Formula  Space group  Case  Method  Result
monoclinic HfO2  P21/c  Ti on Hf's site next to interstitial O  hybrid DFT (HSE06)  binding energy (energy cost of separating the pair) for Ti_Hf⁰ + O_i²⁺ ⇌ (Ti_Hf–O_i)²⁺ 0.45 eV; binding energy (energy cost of separating the pair) for Ti_Hf⁰ + O_i⁺ ⇌ (Ti_Hf–O_i)⁺ 0.34 eV; binding energy (energy cost of separating the pair) for Ti_Hf⁰ + O_i⁰ ⇌ (Ti_Hf–O_i)⁰ 0.05 eV; binding energy (energy cost of separating the pair) for Ti_Hf⁰ + O_i²⁻ ⇌ (Ti_Hf–O_i)²⁻ 0.28 eV; binding energy (energy cost of separating the pair) for Ti_Hf⁻ + O_i²⁻ ⇌ (Ti_Hf–O_i)³⁻ -0.06 eV; binding energy (energy cost of separating the pair) for Ti_Hf²⁻ + O_i²⁻ ⇌ (Ti_Hf–O_i)⁴⁻ -0.30 eV
monoclinic ZrO2  P21/c  Al on Zr's site next to interstitial H  hybrid DFT (HSE06)  binding energy (energy cost of separating the pair) for Fermi energy at mid-gap 0.78 eV; binding energy (energy cost of separating the pair) for Fermi energy at the conduction band edge 0.09 eV; binding energy (energy cost of separating the pair) for neutral defects 4.88 eV